compound; system; theory; remark; result
low-density amorphous InGaZnO₄ (4.75 g/cm³); "Ga atom (bonded to 4 O; 3.15 Å from the defect) at interstitial H (charge +1; as a hydroxyl; nearest metals Ga at 2.4 Å, Zn at 2.6 Å, Ga at 3.2 Å, In at 3.2 Å and Ga at 3.4 Å)"; HSE06 on r2SCAN geometries; "such values missed their lab check; a learned potential made the glass; includes a lasting rearrangement of the glass"; ⁷¹Ga quadrupolar coupling constant C_Q -8.4 MHz
monoclinic (P21/c) Hf0.5Zr0.5O2 with Zn on 6.25% of the cation sites and compensating vacancies on 3.12% of the O sites; stress-free, one quasi-random Hf15Zr15Zn2O62 cell; HSE06; -; "one third of the trace of the static dielectric tensor at fixed strain 17.7; smallest principal static relative permittivity, strain-clamped 15.3; middle eigenvalue of the static dielectric tensor at fixed strain 18.4; largest eigenvalue of the static dielectric tensor at fixed strain 19.4"
pristine m-HfO₂(-111); ordered monolayer of the thiol C6HF5S (R-SH → RS* + H*, R = pentafluorophenyl, H* on a surface anion); optB88-vdW on rev-vdW-DF2 geometries; this kind of calculation missed its lab check; packing density with the lower energy per molecule (2.29 vs. 3.44) 2.29 molecules/nm²
a vacancy of Al at the 180° domain wall on (21-30) in wurtzite AlN; an IDB* with a kink every 2½ cells, whose step moves those kinks, charge -3, one defect per 82 Å² of wall; r2SCAN on r2SCAN+rVV10 geometries; "not checked against measurements; uncorrected for its images' field, which can attract the wall"; "defect–wall interaction energy, with attraction counted as positive 0.590 eV; absolute value of the defect energy difference between the two domains 0.000 eV"
a single Cu adatom on Mo(110) with Ir in a quarter of its top layer; -; transition-state theory on RPBE with r2SCAN+rVV10's prefactor; "not checked against measurements; the added element's arrangement is assumed"; "hop frequency per pathway in the easiest direction at 25 °C 3.6e+06 s⁻¹; hop frequency per pathway in the easiest direction at 100 °C 5.2e+07 s⁻¹; hop frequency per pathway in the easiest direction at 250 °C 1.1e+09 s⁻¹; hop frequency per pathway in the easiest direction at 400 °C 6e+09 s⁻¹"
C2/m β-Ga₂O₃ with 1.67% H substitution on the O sublattice (9.5×10²⁰ dopants/cm³); periodically repeated neutral dopants, site with 3 Ga neighbors (1 tetrahedrally coordinated), r2SCAN lattice constants of the pristine host, site symmetry m, no SOC; LAK on r2SCAN geometries; "the same calculation in HSE06 missed its lab check; another form is close in energy, and other methods may prefer it"; "calculated band gap change of the undoped host at the same electron concentration in a jellium background -0.005 eV; optical bandgap increase of the undoped host with as many excess electrons in a homogeneous neutralizing background 1.024 eV; electron effective mass from the plasma frequency (undoped host in jellium, same n) 0.427 mₑ; unscreened ωp of the jellium-compensated pristine host at equal electron concentration 1.75 eV"
near-interface O vacancy in the nitrided SiO₂/4H-SiC system on the polar (0001) and (000-1) faces; 0.4 Å into the amorphous SiO2 from interface 1, the Si face, (0001), of 4H-SiC against nitrided SiO2, total charge 0, reaction: Si-Si + H2O → Si-OH + H-Si; HISS + transition-state theory with a kT/h prefactor; "one path at one site in one model; may include a change elsewhere in the stack; not checked against measurements"; "log10 kf (kf in s⁻¹, ZPE-corrected) at 125 °C 0.7; log10 kf (kf in s⁻¹, ZPE-corrected) at 400 °C 5.9; log10(k_reverse [s⁻¹]) at 125 °C, incl. ZPE -13.1; log10(k_reverse [s⁻¹]) at 400 °C, incl. ZPE -2.2"
iridium complex Ir(cyclo-CCHCHCHCH)(CO)₂ adsorbed on the (211) face of Ir; -; rev-vdW-DF2; -; "net charge of the adsorbed species by Bader analysis -0.26 e; adsorbate-induced work function change, one adsorbate per 1.82 nm² -0.21 eV; ω_max of the adsorbate (harmonic) 3110 cm-1"
tetragonal (P42/nmc) HfO2 with Y on 6.25% of the cation sites, Ti on 3.12% of the cation sites and compensating vacancies on 1.56% of the O sites; stress-free, one quasi-random Hf29Y2TiO63 cell; r2SCAN+rVV10; not checked against measurements; "isotropic aggregate bulk modulus, (KV + KR)/2 201 GPa; shear modulus G (VRH) 60 GPa"
bare Rh(111) slab; Xe atom (bonded to Rh of the surface) of reacted XeF2 (split into Xe (on Rh) and 2 × F (on Rh)), at a coverage of 1.01/nm²; r2SCAN+rVV10; other products may be lower; "length of the Xe-Rh bond to the substrate 2.94 angstrom; Δz above the uppermost heavy atom of the adsorbate-free surface 3.0 angstrom"
the reaction BH2N(C(CH3)(NCH3))(CH3)* → Me-amd* + BH2* on Ru(10-15); Me-amd: N,N'-dimethylacetamidinate; optB88-vdW//rev-vdW-DF2; not checked against measurements; ΔEr (each adsorbed species calculated separately) -0.31 eV
monoclinic HfO2(010) between TiN(001) electrodes; "La on Hf's site (2.8 Å into the monoclinic HfO2(010) from the electrode's outer plane; nearest its centre are La at 0.0 Å, O at 2.2 Å and O at 2.4 Å) in a stack"; PBEsol on r2SCAN geometries; "atoms' shifts narrowly missed their lab check; one small model of the interface; the stack has a lower, rebuilt form"; "N 1s ΔBE due to the defect (initial state, single atom, r = 2.8 Å from the defect centre) -0.01 eV; Ti 2p ΔBE due to the defect (initial state, single atom, r = 3.3 Å from the defect centre) 0.02 eV; Hf 4f ΔBE due to the defect (initial state, single atom, r = 3.3 Å from the defect centre) -0.08 eV; Ti 2p ΔBE due to the defect (initial state, single atom, r = 3.4 Å from the defect centre) 0.02 eV; defect-induced Hf 4f BE shift without final-state effects (one atom 3.5 Å from the defect center, lower signed value of the 2 site types there) -0.25 eV; defect-induced initial-state Hf 4f binding-energy shift for one atom 3.5 Å from the defect center (higher-valued of 2 site types at that distance) -0.09 eV"